* gas-phase oxidative addition TaHCp2 + GeH4 → TaH2(GeH3)Cp2: ωB97X-D3(BJ) q_Hirshfeld(Ta) in the product 0.25 e
* the gas-phase addition Ta((CH3)3CN)(N(CH3)2)3 + HCl → Ta((CH3)3CNH)(N(CH3)2)3Cl: ωB97X-D3(BJ) q_Hirshfeld(Ta) in the product 0.70 e